Simulation summary

Q: What does transition-state theory on r2SCAN+rVV10 give for the reaction [C11H19O2]* + RuO4 → [C11H19O2]O2RuO2* at a full inhibitor layer of 2,2,6,6-tetramethyl-3,5-heptanedione (enol) (bound by Hthd + NH2* → C11H19O2* + NH3; 1.7 per nm²) on amorphous Si₃N₄ film surface with NH₂ and NH site densities of 4.3 and 4.3 nm⁻², respectively (1.16 nm² cell, gas at 10 Pa) (remark: not checked against measurements; its edge-sharing tetrahedra may be unusually reactive; its electronic state is in doubt; one patch of a glass that a learned potential made; the slab has a lower form; with estimated vibrations)?
A: The Arrhenius activation energy of the surface reaction starting from the adsorbed state at 250 °C is 0.97 eV, the log10 of the pre-exponential factor for the reaction from the adsorbed state in s⁻¹ at 250 °C is 11.1, the common logarithm of the forward reaction rate coefficient (per second, from the adsorbed state) at 250 °C is 1.8 and the log10 of the forward rate per site in s⁻¹ at 250 °C, ignoring the reverse reaction is -5.2.

Q: What does transition-state theory on HSE06-D3(BJ)//r2SCAN+rVV10 give for the reaction [C5H7O2]* + HfCl4 → Cl* + [C5H7O2]HfCl3* at a full inhibitor layer of acetylacetone (enol) (bound by Hacac + OH* → C5H7O2* + H2O; 3.6 per nm²) on a-Al₂O₃ (7.2 OH/nm²) (1.11 nm² cell, gas at 10 Pa) (remark: not checked against measurements; an unconfirmed saddle; one patch of a glass that a learned potential made; the slab has a lower form; with estimated vibrations)?
A: The Arrhenius activation energy of the surface reaction starting from the adsorbed state at 250 °C is 1.42 eV, the common logarithm of the forward reaction rate coefficient (per second, from the adsorbed state) at 250 °C is -0.6 and the log10 of the reaction probability per impingement at T = 250 °C is -2.2.

Task: estimate the transition-state theory on ωB97M-V//r2SCAN+rVV10 result for the reaction O-H* + Ta(NMe2)5 → O-Ta(NMe2)4* + HNMe2 (Ta(NMe2)5 = pentakis(dimethylamido)tantalum) at a full inhibitor layer of acetic acid (bound by AcOH + OH* → C2H3O2* + H2O; 3.4 per nm²) on a-SiO₂ (4.1 OH/nm²) (1.45 nm² cell, gas at 10 Pa) (remark: not checked against measurements; one patch of a glass that a learned potential made; the slab has a lower form; with estimated vibrations).
Answer: Arrhenius activation energy of the surface reaction starting from the adsorbed state at 250 °C 1.37 eV, common logarithm of the forward reaction rate coefficient (per second, from the adsorbed state) at 250 °C -0.1 and log10 of the reaction probability per impingement at T = 250 °C -15.1

Q: What does transition-state theory on rev-vdW-DF2//r2SCAN+rVV10 give for the reaction HfCl4 → HfCl3* + Cl* at a full inhibitor layer of acetylacetone (enol) (bound by Hacac → C5H7O2* + ½ H2; 2.7 per nm²), less one molecule per cell, on bare Cu(111) (1.48 nm² cell, gas at 10 Pa) (remark: not checked against measurements; its electronic state is in doubt; with estimated vibrations)?
A: The Arrhenius activation energy of the surface reaction starting from the adsorbed state at 250 °C is 1.11 eV, the common logarithm of the forward reaction rate coefficient (per second, from the adsorbed state) at 250 °C is 2.4 and the log10 of the forward rate per site in s⁻¹ at 250 °C, ignoring the reverse reaction is 2.4.

Q: What does transition-state theory on optB88-vdW//r2SCAN+rVV10 give for the reaction C2H5S* + H2 → EtSH + H* at a full inhibitor layer of ethanethiol (bound by EtSH → C2H5S* + ½ H2; 6.3 per nm²) on clean ruthenium (0001) surface (1.57 nm² cell, gas at 10 Pa) (remark: r2SCAN+rVV10 missed its lab check on layers' densities and losses; a lower path may exist)?
A: The Arrhenius activation energy of the surface reaction starting from the adsorbed state at 250 °C is 0.84 eV, the common logarithm of the forward reaction rate coefficient (per second, from the adsorbed state) at 250 °C is 1.7, the log10 of the rate constant of the reverse reaction in s⁻¹ at 250 °C is 11.2 and the log10 of the reaction probability per impingement at T = 250 °C is -9.8.

Q: What does transition-state theory on rev-vdW-DF2//r2SCAN+rVV10 give for the reaction Hf(NMe2)4 → C8H23HfN4* + H* (by C-H scission; Hf(NMe2)4 = tetrakis(dimethylamido)hafnium) at a full inhibitor layer of bis(dimethylamino)dimethylsilane (bound by SiMe2(NMe2)2 → SiC4H12N* + C2H6N*; 1.3 per nm²) on clean tungsten (110) surface (1.48 nm² cell, gas at 10 Pa) (remark: not checked against measurements; an unconfirmed saddle; the inhibitors move aside, over an unknown barrier; with estimated vibrations)?
A: The Arrhenius activation energy of the surface reaction starting from the adsorbed state at 250 °C is 1.47 eV, the common logarithm of the forward reaction rate coefficient (per second, from the adsorbed state) at 250 °C is -5.7, the log10 of the rate constant of the reverse reaction in s⁻¹ at 250 °C is 8.0 and the log10 of the reaction probability per impingement at T = 250 °C is -19.7.

Q: What does transition-state theory on rev-vdW-DF2//r2SCAN+rVV10 give for the reaction O-H* + HfCp(NMe2)3 → O-Hf(C5H5)(NMe2)2* + HNMe2 (HfCp(NMe2)3 = (cyclopentadienyl)tris(dimethylamido)hafnium) at a full inhibitor layer of CF3COOH (bound by CF3COOH + OH* → C2O2F3* + H2O; 4.2 per nm²) on amorphous HfO2 with 6.7 OH per nm² (1.19 nm² cell, gas at 10 Pa) (remark: not checked against measurements; an unconfirmed saddle; one patch of a glass that a learned potential made; with estimated vibrations)?
A: The Arrhenius activation energy of the surface reaction starting from the adsorbed state at 250 °C is 1.57 eV, the common logarithm of the forward reaction rate coefficient (per second, from the adsorbed state) at 250 °C is -4.5 and the log10 of the reaction probability per impingement at T = 250 °C is -19.4.

Task: estimate the transition-state theory on rev-vdW-DF2//r2SCAN+rVV10 result for the reaction [C2H5S]* + Ru(tmm)(CO)3 → [C2H5S]Ru(tmm)(CO)2* + CO (Ru(tmm)(CO)3 = tricarbonyl(trimethylenemethane)ruthenium) at a full inhibitor layer of ethanethiol (bound by EtSH → C2H5S* + ½ H2; 5.0 per nm²), less one molecule per cell, on clean TiN(100) surface (1.78 nm² cell, gas at 10 Pa) (remark: not checked against measurements; an unconfirmed saddle; with estimated vibrations).
Answer: Arrhenius activation energy of the surface reaction starting from the adsorbed state at 250 °C 1.63 eV, common logarithm of the forward reaction rate coefficient (per second, from the adsorbed state) at 250 °C -2.6, log10 of the rate constant of the reverse reaction in s⁻¹ at 250 °C 11.6 and log10 of the reaction probability per impingement at T = 250 °C -13.7

Q: What does transition-state theory on r2SCAN+rVV10 give for the reaction C6H11O* + H2O → C6H12O + OH* at a full inhibitor layer of 3-hexyne (bound by hexyne + H* → C6H11*; 2.7 per nm²) on a-TiO₂ (4.1 OH/nm²) (1.46 nm² cell, gas at 10 Pa) (remark: this method missed its lab check on layers' densities and losses; one patch of a glass that a learned potential made)?
A: The Arrhenius activation energy of the surface reaction starting from the adsorbed state at 250 °C is 0.81 eV, the log10 of the pre-exponential factor for the reaction from the adsorbed state in s⁻¹ at 250 °C is 12.2, the common logarithm of the forward reaction rate coefficient (per second, from the adsorbed state) at 250 °C is 4.4, the log10 of the rate constant of the reverse reaction in s⁻¹ at 250 °C is 10.8, the Arrhenius activation energy of the gaseous product's desorption step, 250 °C is 0.55 eV and the log10 of the prefactor of desorption of the gaseous product in s⁻¹ at 250 °C is 17.8.